With rev-vdW-DF2, we obtain for the (010) surface of Tl2HgSe2 (Pbam) (17.1 Å film) an electron affinity χ of 4.39 eV. With LDA, we obtain for CdPb₂SSe₂ (110) (No. 107) (d_slab = 11.9 Å) an electron affinity χ of 4.35 eV. Calculations on CdKRbO₂ (110) (No. 107) (d_slab = 8.5 Å) with SOGGA yield an electron affinity χ of 2.21 eV. Calculations on Vac_Ge⁰ (site 2 of 2) in a sheet of GeAs₂ (48-atom host supercell) with PBEsol yield an electron affinity χ of 4.68 eV.